Task: estimate the MACE-MPA-0 (machine-learned potential) result for C4Si3Ti in P3m1 (external pressure of 1.5 GPa).
Answer: volume per atom 11.2 Å³ per atom

Q: What does DFT (r2SCAN) give for CHfNTi in P4/mmm (under biaxial strain of +1.5% in the (001) plane)?
A: The volume per atom is 11.2 Å³ per atom.

Task: estimate the DFT-PBE result for Br2GeKP in P-6m2 (external pressure of 1.5 GPa).
Answer: length of lattice vector a 4.197 angstrom, cell parameter along the c axis 9.494 angstrom, ρ_calc 3.468 g cm⁻³, mean nearest-neighbour distance 2.689 angstrom and average P-site bond length (3 nearest neighbors) 2.423 angstrom

Task: estimate the DFT-PBEsol result for nickelous oxide in R-3m (uniaxial strain ∥ [11-20]: -1.5%).
Answer: cell parameter along the c axis 7.140 angstrom, ρ_calc 7.121 g cm⁻³, mean nearest-neighbour distance 2.054 angstrom, shortest center-to-vertex distance in the Ni coordination polyhedron 2.054 angstrom, longest Ni–neighbour distance in the first coordination sphere 2.064 angstrom and average lateral strain 0.566 %
In the lab, unstrained NiO (bunsenite, rhombohedral, R-3m) shows a = 2.955, c = 7.227 Å (hexagonal axes). In the lab, unstrained NiO (trigonal, R-3m) shows a density of 6.79 g/cm³ (296 K, X-ray density).